Calculated properties

Compound & Space group & Case & Functional & Remark & Substitution energy E$_{sub}$ [eV] \\
\hline
Hf$_{2}$MgC & R-3m & C-site N, 1 out of 13 & r²SCAN+SOC & doubtful: it includes the strain energy of another functional's geometry & -1.50 \\
MgAuAg3 & C2/c & Li substituting for Mg, 1 in 6 & PET-MAD-S 1.6 (machine-learned potential) & - & 0.14 \\
B1 cadmium selenide & - & Cd-site Sr, 1 out of 16 & LDA & doubtful: it includes the strain energy of another functional's geometry & -3.13 \\
Ba2Ag4Bi3Sb & C222 & Ge substituting for Bi (5-fold site), 1 in 9 & PET-OMat-S (machine-learned potential) & - & 0.13 \\